Computed values

InGaZnO4 in the amorphous state, Ga atom (with a share of the trapped electrons; neighbours O at 1.83, 1.86 and 1.87 Å; nearest metal In at 2.75 Å; 1.43 Å from the defect) at an O vacancy holding one H (charge -1; as H on metal; the missing O was bonded to 1 In, 1 Ga and 1 Zn; nearest metals Ga at 1.4 Å, In at 1.7 Å, Zn at 2.2 Å, Zn at 3.3 Å and In at 3.5 Å) by r2SCAN ΔSCF (remark: not checked against measurements; a learned potential made the glass; metals trap two of the electrons, and in HSE06 such forms are almost never as stable as charge +1; without the cell's charged background, about 0.2 eV higher per unit of positive charge) → Ga 2p core-level binding energy shift relative to the Ga average in the defect-free film -0.51 eV